mBEEF run on monoclinic Zr₂TiSiO₈ (space group Pm, no. 6) (remark: doubtful: the cell and its end members may not have kept one structure) finished: ZrTiO₄–ZrSiO₄ mixing energy (Pmn21 endmembers as reference) = -0.184 meV atom⁻¹